Q: What does WC give for SrCu2Ga (R-3m, No. 166) (-1% uniaxial deformation along [0001])?
A: The density of states within about 0.2 eV of the Fermi level is 0.484 states/eV per atom and the mean Fermi velocity is 6.237 10⁵ m/s.

Q: What does PBE give for AgAl5 (C2/m, No. 12)?
A: The density of states within about 0.2 eV of the Fermi level is 0.343 states/eV per atom.

Q: What does PBEsol give for Ba2FeMoSe6 (I4/m, No. 87) (pressurized to 1.5 GPa) (remark: doubtful)?
A: The density of states within about 0.2 eV of the Fermi level is 0.504 states/eV per atom, the spin polarisation near the Fermi level is -67.64 % and the largest spin moment on one atom is 2.494 μB.

Task: estimate the LAK result for InAl2 (I4/mmm, No. 139).
Answer: density of states within about 0.2 eV of the Fermi level 0.371 states/eV per atom and mean Fermi velocity 13.35 10⁵ m/s

Task: estimate the PBEsol result for SrHgBi (P6_3/mmc, No. 194).
Answer: density of states within about 0.2 eV of the Fermi level 0.470 states/eV per atom

Q: What does rSCAN give for hcp Zr?
A: The density of states within about 0.2 eV of the Fermi level is 0.822 states/eV per atom.

Q: What does r2SCAN give for CuHfTiBi3 (Pmm2) (+6.75% shear strain between [001] and [100])?
A: The density of states within about 0.2 eV of the Fermi level is 0.602 states/eV per atom.

Task: estimate the PBE result for Hf2Zr2CN3 (P-6m2, No. 187) (same cell size and shape as Hf2Mo2CN3).
Answer: density of states within about 0.2 eV of the Fermi level 0.326 states/eV per atom